Computed values

Compound, Space group, Case, Theory, net magnetic moment μ [Bohr magnetons per atom]
α-cobalt, -, "(0001) face, thickness t = 8.0 Å", LDA (VWN), 1.7
Cu2Sb-type manganese aluminum germanide, P4/nmm, "(100) face, thickness t = 3.8 Å", LDA, 1.1
WCo, P-6m2, -, r2SCAN, 0.4
intermetallic MnCoPdNi, Pmm2, "(110) face, thickness t = 6.3 Å", r2SCAN, 1.8